Computed values

compound	space group	case	theory	remark	result
corundum (aluminum(III) oxide)	-	point defect Ru$_{\mathrm{i}}$, total magnetic moment 2 μB for q = 0 and 1 μB for q = -1	DD-r2SCAN	the spin is unsure; a lower electronic state was found; one charge is never the lowest (negative U); such values missed their lab check	vertical photoionization energy (electron release from charge -1) 4.74 eV; vertical emission energy if radiative (hole capture at charge -1) 5.41 eV
zero-bias junction of w-AlN(0001) with O-terminated RuO$_2$(101) on both sides	-	8 cation layers, rutile RuO$_2$ strained to match the film, single-domain state	PBEsol with a finer k-mesh on r2SCAN+rVV10 geometries	the same calculation in r2SCAN+rVV10 missed its lab check; an electrode reconstructed; an interface reacted; includes any change in the interface's bonding	change in the electron barrier on polarization switching (pointing away from the electrode minus toward it) 1.23 eV
amorphous InGaZnO4 of low density (4.75 g/cm³)	-	O atom (of a hydroxyl; neighbours Ga at 1.87 Å (which has 4 O), Ga at 1.90 Å (4 O); H at 1.000 Å; 1.0 Å from the defect) at interstitial H (charge +1; as a hydroxyl; nearest metals Ga at 2.5 Å, Ga at 2.5 Å, Zn at 2.6 Å, In at 2.9 Å and In at 3.2 Å)	r²SCAN	not checked against measurements; a learned potential made the glass; the structure isn't a minimum in HSE06; without the cell's charged background, about 0.2 eV higher per unit of positive charge; with the core hole its sign may differ	initial-state O 1s binding-energy shift (relative to its element's mean in the defect-free film) 1.24 eV; initial-state O 1s binding-energy shift (relative to the same atom without the defect) 1.07 eV
few-layer MoS$_2$ (5 layers, AbA BaB AcA BaB AbA stacking order)	-	site letters run upward through the stack, cations lowercase and anions uppercase	HSE06 on r2SCAN+rVV10 geometries	not checked against measurements	conduction band minimum relative to the vacuum above (at K) -4.218 eV; share of the conduction band minimum on layer 1 from the bottom 0.00 %; share of the conduction band minimum on layer 2 from the bottom 50 %; share of the conduction band minimum on layer 3 from the bottom 0.00 %; share of the conduction band minimum on layer 4 from the bottom 50 %; share of the conduction band minimum on layer 5 from the bottom 0.00 %
t-HfO$_2$:Fe (P42/nmc) with 18.8% Fe on the cation sublattice and 4.69% charge-compensating V_O on the O sublattice	-	unstressed, disorder represented by a single Hf$_{26}$Fe$_6$O$_{61}$ quasirandom cell	HSE06	not checked against measurements; the tetragonal cell is distorted, and is tetragonal only on average	shortest edge of the pseudocubic cell 5.030 Å; middle edge of the pseudocubic cell 5.075 Å; longest edge of the pseudocubic cell 5.136 Å
the gas-phase dissociation AsH(vinyl) → As(vinyl) + H	-	-	ωB97M-V//ωB97X-D3(BJ)	not checked against measurements	bond dissociation energy at 0 K 2.92 eV
amorphous Si$_2$N$_2$O with NH$_2$, OH and NH surface densities of 1.7, 3.4 and 3.4 nm⁻², respectively	-	etch step (*NH)2(*O)SiF + HF(g) + H2O(g) → (*NH)2SiF2 + *OH + H2O(g) (HF breaking the Si-O back bond, with H2O as the proton's relay), reactant geometry at the Si center: r(Si-F) = 1.59 Å, r(Si-O) = 1.64 Å, r(Si-N) = 1.69, 1.71 Å, the 1.64 Å bond dissociates, in-plane cell area 1.18 nm²	RPBE//r2SCAN+rVV10	not checked against measurements; its edge-sharing tetrahedra may be unusually reactive; one patch of a glass that a learned potential made; one site of one small amorphous model; the surface is metastable, as it has a lower form	reaction energy (from the separated reactants to the separated products) -0.52 eV; reaction energy (from the separated reactants to the adsorbed products, before desorption) -0.60 eV; desorption energy of the gaseous product 0.08 eV
PbNbS$_2$ (lead niobium sulfide)	#194	structure optimized with r2SCAN	PBEsol	-	ballistic conductance per area (across the (0001) plane) 0.136 ×10¹⁵ S/m²; ballistic conductance per area (across the (10-10) plane) 0.370 ×10¹⁵ S/m²; ballistic conductance per area (across the (11-20) plane) 0.351 ×10¹⁵ S/m²; ballistic conductance per area (across the (10-11) plane) 0.373 ×10¹⁵ S/m²
FeSi-type RuSi	P213	interstitial Cu	HSE06	this charge state isn't settled	distance from the Cu atom to its nearest neighbour, Si (charge -1) 2.08 Å
beta-Si3N4	P63/m	Pb on Si's site, net spin 1 μB at charge -1 and 0 μB at charge -2	HSE06	one charge is never the lowest (negative U); it has rearranged away from the named sites	transition level above valence band (-1/-2) 2.43 eV; transition level below conduction band (-1/-2) 3.33 eV
elemental silicon	-	H$_{\mathrm{i}}$–Fe$_{\mathrm{i}}$ complex, charge +1, spin 1, about Cs symmetry, nucleus: Si with 4 Si at 2.34 to 2.53 Å and 1 Fe at 2.35 Å, 2.35 Å from the atom with the most spin	DD-PBE0 on HSE06 geometries	-	net spin on the atom (in its Voronoi cell) 0.019 electrons
(001)-oriented polar orthorhombic Hf$_{0.5}$Zr$_{0.5}$O$_2$ (space group Pca2_1) between short-circuited (0001)-oriented rhenium electrodes	-	t$_{FE}$ = 8 cation layers, ordered cations, hcp-Re strained to the FE lattice, abrupt monodomain model, P vs. cubic fluorite	r2SCAN+rVV10	not checked against measurements; the electrode is strained by up to 5.5%	out-of-plane electric field in the film (negative if it opposes the polarization) 3.4 MV/cm
perovskite CaTiO3 with 1 Zr for Ti in 8 formula units	-	stress-free, space group P1, pseudocubic axes a ≤ b ≤ c, single domain at 0 K and fixed strain	r2SCAN+rVV10 with PBEsol's Born charges and ε∞	this method missed its lab check; the cell is polar, so this may be a frozen ferroelectric's response; r2SCAN+rVV10 overestimates undoped CaTiO3's permittivity	lowest principal static permittivity 114; middle principal static permittivity 127; highest principal static permittivity 175
gaseous InCl3(OMe2)	-	name: trichloro(dimethyl ether)indium	ωB97X-D3(BJ)	-	Hirshfeld charge on the In atom 0.56 e; least positive Hirshfeld charge on one Cl atom -0.28 e; most positive Hirshfeld charge on one Cl atom -0.26 e; Hirshfeld charge on the dimethyl ether ligand 0.24 e
Mo(OH)⁻ formation by gas-phase elimination of atomic O from MoO(OH)⁻	-	-	ωB97M-V//ωB97X-D3(BJ)	not checked against measurements	dissociation energy at 0 K 6.83 eV
amorphous Ga-Zn oxide (Ga:Zn = 1:5)	-	O atom (bonded to 4 Zn; 3.14 Å from the defect) at interstitial H (charge -1; as a hydroxyl; nearest metals Ga at 2.4 Å, Zn at 2.5 Å, Zn at 2.5 Å, Zn at 2.6 Å and Zn at 3.0 Å)	LAK on r2SCAN geometries	such values missed their lab check; a learned potential made the glass; it may ionize in a larger cell; metals trap two of the electrons, and in HSE06 such forms are almost never as stable as charge +1; includes a lasting rearrangement of the glass	quadrupole coupling C_Q of ¹⁷O 1.47 MHz
low quartz (silicon(IV) oxide)	-	point defect Nb$_{\mathrm{Si}}$, charge 0, spin 1/2, about C2 symmetry, nucleus: Si with 4 O at 1.60 to 1.62 Å, 3.22 Å from the atom with the most spin, mean of 2 alike	HSE06	the isotropic part lacks core polarization	isotropic ²⁹Si hyperfine coupling a -15.9 MHz; axial ²⁹Si hyperfine coupling b (A∥ = a + 2b) -1.16 MHz
wurtzite ZnO	P63mc	interstitial Ru	r2SCAN with HSE06 band edges	a lower state may be missing; an unsure finite-size correction; such peaks were too low in GaN	emission peak if radiative (electron capture at charge +3) 0.80 eV
CuCl2(001)	-	reaction Cu* + 2 Cl* + DME(g) → Cu vacancy + CuCl2(DME)(g) (DME = 1,2-dimethoxyethane) at a top Cu atom (originally bonded to 4 Cl), 1.67 nm² cell	RPBE//r2SCAN+rVV10	not checked against measurements; a lower magnetic state may exist; its electronic state is in doubt	overall reaction energy per atom removed 1.02 eV
the aqueous cleavage of the Si-N bond of Si(OH)3-NH2 (a cluster model of silicon nitride) by H3PO4	-	4 further explicit waters, etchant at 1 mol/L, associative path	ωB97M-V/SMD//B3LYP-D4	this method missed its lab check; the change with temperature is unreliable; ωB97M-V's Si-N barriers are far below those from measured etch rates	Gibbs energy barrier at 80 °C (largest rise from the reactants or any minimum reached first) 20.4 kJ/mol; log10 of the Eyring rate per bond in s⁻¹ (80 °C, 1 mol/L of etchant) 9.9; Gibbs energy barrier at 160 °C (largest rise from the reactants or any minimum reached first) 32.1 kJ/mol; log10 of the Eyring rate per bond in s⁻¹ (160 °C, 1 mol/L of etchant) 9.1
phosphosilicate glass with one P to eight Si (modelled as Si32P4O74)	-	one H2 molecule	rev-vdW-DF2 on r2SCAN+rVV10 geometries	not checked against measurements; the glass is a bond-switching model	barrier to permeation (highest point of the easiest path through the glass, relative to the free gas, median over 5 cells) 0.40 eV; barrier to diffusion (highest point of the easiest path through the glass, relative to the lowest site, median over 5 cells) 0.54 eV
uncovered (111) face of rhodium	-	C atom (in C5O5W; bonded to O and W; one of 2 alike) of the adsorbed product of the step W(CO)5* → W(CO)4* + CO* (earlier: W(CO)6 dissociates at its bond to CO), surface concentration Γ = 1.01 nm⁻²	r2SCAN+rVV10	the product may have lower forms	bond length C-O 1.15 Å; bond length C-W 2.04 Å; height above the adsorbate-free surface's top heavy atom 2.9 Å
the aqueous cleavage of the Si-O bond of Si(OH)F2-OSi(OH)3 (a cluster model of SiO2) by HF2⁻	-	3 further explicit waters, etchant at 1 mol/L, associative path	PBE0-D3(BJ)/SMD//B3LYP-D4	this method missed its lab check	Gibbs energy barrier at 25 °C (largest rise from the reactants or any minimum reached first) 51.4 kJ/mol; log10 of the Eyring rate per bond in s⁻¹ (25 °C, 1 mol/L of etchant) 3.8
gaseous Mo(N(CH3)2)4	-	-	ωB97X-D3(BJ)	-	dipole moment 0.00 D
the reaction CCHCCHC* → CCHC* + CHC* on Si-terminated TiSi(210) (axes b < c < a)	-	-	RPBE//rev-vdW-DF2	the barrier may be too low, as DFT didn't follow the whole path	activation barrier from the adsorbed reactant 1.30 eV
Si2H6 adsorbed on Si/Ti-terminated C54-TiSi2(131) (axes a < b < c)	-	-	detailed balance with unit sticking on optB88-vdW//rev-vdW-DF2	the same calculation in rev-vdW-DF2 missed its lab check on binding energies	log10 of the desorption rate constant in s⁻¹ (200 °C) 0.0; log10 of the desorption rate constant in s⁻¹ (300 °C) 2.9; log10 of the desorption rate constant in s⁻¹ (400 °C) 4.9
CHNH$_2$/Ru(0001)	-	-	rev-vdW-DF2	-	net Bader charge on the adsorbate -0.29 e; work function change on adsorption (one adsorbate per 1.02 nm²) -0.72 eV; highest harmonic wavenumber of the adsorbate 3368 cm-1
amorphous In-Ga-Zn oxide (In:Ga:Zn = 3:2:1)	-	In atom (bonded to 4 O at 2.06 to 2.10 Å), defect-free, quenched sample 2	HSE06 on r2SCAN geometries	such values missed their lab check, which had only other elements; a learned potential made the glass	quadrupole coupling C_Q of ¹¹⁵In 254 MHz
Cl⁺ fragment ion production via e⁻ + WF$_2$Cl → WF$_2$ + Cl⁺ + 2e⁻ in the gas phase	-	-	CCSD(T)//ωB97X-D3(BJ)	not checked against measurements; a ground state's spin is unsure	thermochemical threshold energy at 0 K 16.79 eV
the gas-phase ion-pair formation e⁻ + PH(OH) → P(OH)⁺ + H⁻ + e⁻	-	-	B2GP-PLYP-D3(BJ)//ωB97X-D3(BJ)	not checked against measurements	thermochemical threshold energy at 0 K 10.92 eV
the reactant complex of the gas-phase ligand exchange WH2Cp2 + Al(CH3)2Cl → WHCp2Cl + AlH(CH3)2	-	singlet	ωB97M-V//ωB97X-D3(BJ)	not checked against measurements	enthalpy at 298 K relative to the separated reactants -90.2 kJ/mol
bare Cu(111) versus amorphous SiO2 with 4.1 OH per nm²	-	initial uptake of TaCl5 after the inhibitor aniline (100 Pa; a layer with a one-molecule gap in each cell wherever it stays), precursor at 10 Pa	transition-state theory on r2SCAN+rVV10 (no better than guessing on published processes)	this method missed its lab check on sticking probabilities; first steps on ideal surfaces, not a film's selectivity; one patch of a glass that a learned potential made; the limits are for a further step that takes 1 s or no time; the slab has a lower form; this approach missed its lab check on selectivity	lower limit of log10 of the uptake rate on Cu(111) over that on SiO2 (250 °C) -29.5; lower limit of log10 of the uptake rate on Cu(111) over that on SiO2 (400 °C) -2.0; lower limit of log10 of the uptake rate on Cu(111) over that on SiO2 (550 °C) -4.4; upper limit of log10 of the uptake rate on Cu(111) over that on SiO2 (250 °C) -17.7; upper limit of log10 of the uptake rate on Cu(111) over that on SiO2 (400 °C) 0.2; upper limit of log10 of the uptake rate on Cu(111) over that on SiO2 (550 °C) 0.4